Simulation summary

formula	space group	system	theory	Ru–O nearest-neighbour bond length for charge +2 [Å]	ruthenium displacement from the lattice site in the +2 charge state [Å]	Ru–O nearest-neighbour bond length for charge +1 [Å]	ruthenium displacement from the lattice site in the +1 charge state [Å]	Ru–O nearest-neighbour bond length for charge 0 [Å]	ruthenium displacement from the lattice site in the 0 charge state [Å]
Aurivillius-phase SrBi2Ta2O9	Cmc2_1	ruthenium-for-bismuth substitution	DFT-HSE06	1.78	0.51	1.86	0.44	1.96	0.41